Calculated properties

Within band alignment (HSE06, as a correction to r²SCAN+rVV10), a (001)-oriented BiCuO₂ surface (P2₁/m, #11) is found to have a minimum band offset relative to GaAs (HSE06) of -0.20 eV, a HSE06 hole injection barrier from GaAs at the lowest-energy surface of -0.20 eV and an electron injection barrier from GaAs at the most stable face (HSE06) of 0.56 eV.